DFT results

[DFT-PBE] Cd₂SeTe (P3m1) (remark: doubtful: the gap is so narrow that the bands may be crossed or inverted): calculated direct band gap = 0.141 eV
[DFT-PBE] Hf₄CN₃ (R-3m): E_f = -1.71 eV per atom
[DFT-PBEsol] Zr3GeO8 (Cm): avg. NN distance at the Zr site (6 neighbors) = 2.086 Å
[DFT (r2SCAN)] CdZnS2 (R3m), -0.8% uniaxial strain along [0001]: a-axis lattice constant = 3.977 Å, lattice parameter c = 19.55 Å, ρ_calc = 4.499 g/cm3, nearest-neighbor distance averaged over all atoms = 2.381 Å, shortest Zn–X distance (X in the first shell) = 2.314 Å, longest Zn bond length in the first coordination shell = 2.397 Å